First-principles data

monoclinic hafnium(IV) oxide (space group #14), lanthanum-on-hafnium substitution adjacent to a carbon-on-oxygen substitution, charge -1, on the O site with 4 Hf at 2.14 to 2.25 Å, atom: Hf with 6 O at 2.02 to 2.38 Å and 1 C at 2.09 Å, 2.1 Å from the defect / PBEsol ΔSCF on r2SCAN geometries (remark: such values missed their lab check, which had only other elements; the frozen core may make Hf's shifts 10 to 20% too large) / Hf 4f core-level shift relative to the perfect crystal -1.09 eV
gaseous ZnCl2(PH3), name: dichloro(phosphine)zinc / binary-encounter-Bethe (BEB) theory on G0W0 levels//ωB97X-D3(BJ) (remark: not checked against measurements) / electron-impact ionization rate constant (Maxwellian EEDF, T_e = 2 eV) 3.4e-16 m³/s / electron-impact ionization rate constant (Maxwellian EEDF, T_e = 3 eV) 3e-15 m³/s / electron-impact ionization rate constant (Maxwellian EEDF, T_e = 5 eV) 2e-14 m³/s / electron-impact ionization rate constant (Maxwellian EEDF, T_e = 10 eV) 1e-13 m³/s
near-surface diffusion of B deeper into Al/Co-terminated CoAl(110), 1.5 B atoms/nm², from its most stable site on the surface to that up to 2.15 Å deep / r2SCAN+rVV10 on rescaled rev-vdW-DF2 geometries (remark: not checked against measurements; the slab may have a lower magnetic state) / energy barrier for the entire pathway, neglecting zero-point vibrational energy 1.91 eV
Si3Ge (P-4m2) with Tl on 3.12% of the Ge sites (3.8×10²⁰ cm⁻³), ordered alloy, periodic array of neutral dopants, at the undoped r2SCAN lattice, no spin-orbit coupling / LAK on r2SCAN geometries (remark: the same calculation in HSE06 missed its lab check) / conductivity effective mass of the undoped host with the same number of holes in the rigid-band model 0.340 m₀ / unscreened plasmon energy of the undoped host at matched hole density in the rigid-band approximation (RBA) 1.24 eV
surface step SiCl₃N(C(CH₃)(NCH(CH₃)₂))(CH(CH₃)₂)* → Cl* + SiCl₂N(C(CH₃)(NCH(CH₃)₂))(CH(CH₃)₂)* on Ni/Si-terminated NiSi (010) (cell setting b < a < c) / r2SCAN+rVV10//rev-vdW-DF2 (remark: the same calculation in rev-vdW-DF2 missed its lab check) / E_a,app (from the gas-phase reactant) -1.02 eV
five-coordinate site of α-AlF₃(011̄2), ligand transfer F* + Al(CH3)3 → CH3* + AlF(CH3)2, which hands CH3 to a top Al atom (originally bonded to 5 F), 1.92 nm² cell / HSE06-D3(BJ)//r2SCAN+rVV10 (remark: not checked against measurements) / energy of the most strongly bound state found relative to the separated reactants -2.26 eV / E(separated products) − E(most strongly bound state found) 2.98 eV
the reaction C2H4* → CH2CH* + H* on Ir(100) / r2SCAN+rVV10//rev-vdW-DF2 (remark: not checked against measurements) / ΔE_r (each adsorbed species calculated separately) -0.57 eV
Mo3Al (space group Pm-3n), Pt migration by the vacancy mechanism, on Mo's site, paired with a vacancy of Mo / RPBE on r2SCAN geometries (remark: not checked against measurements; an upper bound; activation energies built on it missed their lab check) / E_m along [010] 3.21 eV / upper bound on the migration barrier for three-dimensional diffusion 3.53 eV / E_saddle,max (solute hops) − E_min (solute–vacancy pair) 2.49 eV
the reactant complex of the gas-phase reaction Hf(MeCp)2(CH3)2 + SiF(OH)(OSiH3)2 → Hf(OSiF(OSiH3)2)(MeCp)(CH3)2 + MeCpH, singlet; second reactant: a molecular model of a silanol beside a fluoride; surface modeled: silica; MeCpH: 1-methylcyclopentadiene / PW6B95-D3(BJ)//ωB97X-D3(BJ) (remark: not checked against measurements) / enthalpy relative to the separated reactants at 298 K -35.5 kJ mol⁻¹
HF₂⁻-induced Si–O bond scission in Si(CH₃)(OH)₂–OSiH₃ (low-k OSG cluster model) in aqueous solution, 4 further explicit waters, etchant at 1 mol/L, associative path / ωB97M-V/SMD//B3LYP-D4 (remark: this method missed its lab check) / ΔE‡_elec(gas) contribution to ΔG‡ (25 °C) -60.4 kJ mol⁻¹ / solvation contribution to the Gibbs free energy of activation (implicit solvent, 25 °C) 50.2 kJ mol⁻¹ / ZPE contribution to ΔG‡ at 25 °C 9.2 kJ mol⁻¹ / ΔH_therm contribution to ΔG‡(25 °C) -4.4 kJ mol⁻¹ / entropic contribution (−TΔS‡) to the Gibbs free energy of activation at 25 °C 62.7 kJ mol⁻¹
In-Ga-Zn oxide (amorphous, 2:1:3 metal atomic ratio), O atom (bonded to 1 In, 1 Ga and 1 Zn; 3.08 Å from the defect) at an O vacancy (charge 0; the missing O was bonded to 1 In, 1 Ga and 1 Zn; nearest metals Ga at 1.7 Å, Zn at 1.7 Å, In at 2.2 Å, In at 3.0 Å and Zn at 3.3 Å) / DFT (r2SCAN) (remark: such values missed their lab check; a learned potential made the glass; the sign means little, as η is near 1) / C_Q (e²qQ/h) of ¹⁷O 5.44 MHz / quadrupole asymmetry parameter η 0.93
scandium trialuminide (Al₃Sc) (space group #221), L12 structure, under a constant hydrostatic pressure of 8 GPa, in tension along [100], other stresses relaxed, stress and strain counted from the hydrostatic state / DFT (r2SCAN) / min. phonon freq. (15% tensile strain, small-supercell q-points, excl. Γ acoustic modes, imaginary if < 0) 1.45 THz
BP:Be (F-43m, N_Be = 6.7×10²⁰ cm⁻³, 1.56% of B sites), periodic array of neutral dopants, at the undoped r2SCAN lattice, no spin-orbit coupling / TASK on r2SCAN geometries (remark: not checked against measurements) / relative band velocity at E_F (doped/undoped, with the dopant-array band-folding correction) 0.97 / unfolded spectral weight at the Fermi level 91 % / beryllium admixture in the band at the Fermi energy 2.2 % / host band weight on the substitution site before doping (at the Fermi surface) 0.7 %
amorphous In-Zn oxide (In:Zn = 1:5), Zn atom (bonded to 4 O; 2.37 Å from the defect) at interstitial H (charge +1; as a hydroxyl; nearest metals Zn at 2.4 Å, Zn at 2.4 Å, Zn at 2.5 Å, Zn at 2.6 Å and Zn at 2.7 Å) / LAK on r2SCAN geometries (remark: such values missed their lab check; a learned potential made the glass; includes a lasting rearrangement of the glass) / C_Q(⁶⁷Zn) -14.7 MHz
HBr-adsorbed β-Si₃N₄(101̄0) (1.5 molecules/nm², initially bare), 1.32 nm² cell / r2SCAN+rVV10 (remark: a rebuilt layer, which a real surface needn't reach; from a provisional projection) / mean ICOHP in the starting surface of the silicon–nitrogen back bonds that remain intact, surface Si subsequently bonded to 1 added Br -9.75 eV / ICOHP_avg,after of retained Si–N back bonds for surface Si coordinated by 1 added Br -8.05 eV
hydroxylated (101) face of α-cristobalite SiO₂ with 4.9 OH nm⁻² present as single silanols, band of the O-H stretch of weakly hydrogen-bonded OH bonded to Si (the lower in wavenumber of 2 such; 4 modes per cell) at the reacting site before the step O-H* + RuCpEt(CO)2 → O-Ru(C5H5)(CO)2* + C2H6, 1.6 nm² cell / DFT (PBEsol) / average bond length for the stretching mode 0.985 Å
amorphous In-Ga-Zn oxide (In:Ga:Zn = 1:1:2), O atom (neighbours Ga at 1.85 Å (which has 4 O), Ga at 1.87 Å (4 O), Zn at 1.89 Å (4 O); 3.71 Å from the defect) at an O vacancy (charge 0; the missing O was bonded to 2 Ga and 1 Zn; nearest metals Zn at 1.5 Å, Ga at 1.8 Å, Ga at 2.1 Å, Zn at 3.1 Å and Zn at 3.3 Å), 1 eV broadening, energy scale calibrated to ZnO's measured peak / r2SCAN with a full core hole (remark: such values missed their lab check; a learned potential made the glass; includes a lasting rearrangement of the glass) / X-ray absorption onset E_onset at the O K edge (0.25 Mb criterion) 532.70 eV / spectral centroid E_c of the oxygen K-edge absorption in the range 528 to 548 eV 538.95 eV / photon energy of the 1st of 3 absorption maxima at the oxygen K edge 537.3 eV / position of the 2nd of 3 oxygen K-edge absorption peaks 543.4 eV / photon energy at the 3rd of 3 O K-edge absorption maxima 545.3 eV
Ni(CH2CHCH2)Cp adsorbed on Ni-terminated δ-Ni2Si(100) (axes b < a < c) precovered with 4.8 I per nm², 1.05 nm² cell / rev-vdW-DF2 / q_ads (Bader) 0.23 e / change in work function due to adsorption -0.80 eV / wavenumber of the stiffest harmonic adsorbate mode 3144 1/cm
cubic dysprosium sesquioxide, bismuth-on-dysprosium substitution, on the 8a site with 6 O neighbours at a mean 2.28 Å / hybrid DFT (HSE06) / shortest Bi–O bond length, q = +2 2.11 Å / off-center distance of the Bi dopant, charge state +2 0.00 Å / shortest Bi–O bond length, q = 0 2.34 Å / off-center distance of the Bi dopant, charge state 0 0.00 Å / shortest Bi–O bond length, q = -2 2.31 Å / off-center distance of the Bi dopant, charge state -2 0.74 Å
prereaction complex for the ligand exchange MoI₄(g) + SiH₃N(CH₃)₂(g) → Mo(N(CH₃)₂)I3(g) + SiH₃I(g), triplet / ωB97X-D3(BJ) / Si-I bond distance (bond that forms during the reaction) 3.47 Å / Mayer bond order (MBO) of the Si–I bond created during the reaction 0.05
indium gallium zinc oxide (InGaZnO₄) (space group #10), zinc-on-gallium antisite adjacent to a tungsten-on-indium substitution, Ga and Zn ordered in rows, charge +1, spin 1/2, on the In site with 6 O at a mean 2.19 Å, about C1 symmetry, nucleus: O with 1 W at 1.99 Å, 1 Zn at 2.07 Å and 2 In at 2.23 Å, 1.99 Å from the atom with the most spin / r2SCAN on HSE06 geometries (remark: in a test radical the isotropic part was over 25% off the all-electron value) / isotropic part of the ¹⁷O hyperfine tensor -7.92 MHz / ¹⁷O anisotropic HFCC A_aniso (A∥ = A_iso + 2A_aniso) -5.39 MHz
bare Co(0001), reaction NMe2* → NMe* + CH3* (ligand's decomposition on a metal; following HNMe2 → NMe2* + H), 0.84 nm² cell / r2SCAN+rVV10 (remark: not checked against measurements) / barrier height 1.40 eV / reverse barrier 1.80 eV
Ru(C₃H₂O₄)₃³⁻ (aq), octahedral, doublet, ligand bound by 6 carboxyl O; ligand, in any protonation state: malonate / ωB97M-V/SMD//B3LYP-D4 with no outer waters / Ru IAO atomic charge 1.31 e / mean intrinsic atomic orbital charge per malonate ligand -1.44 e / net spin population (α − β) on Ru 0.91
diamond cubic elemental silicon (space group #227), oxygen interstitial defect adjacent to a substitutional sulfur atom, net spin 1 μB at charge +1 and 0 μB at charge 0, in a metastable form at charge 0 / HISS (remark: such values missed their lab check) / emission FWHM at 0 K for hole capture in charge state 0 0.09 eV